The reaction O-GeCl3* + NH3 → O-GeCl2(NH2)* + HCl (co-reactant's ligand exchange; following O-H* + GeCl4 → O-GeCl3* + HCl; the grafted Ge is bonded to one O of the surface) on hydroxylated α-cristobalite SiO2(101) (single silanols, 4.9 OH/nm²) (A_cell = 1.63 nm²) was studied in r2SCAN+rVV10, where its length of the new Ge-N bond in the product equals 1.81 Å and its length of the new H-O bond in the product equals 0.98 Å.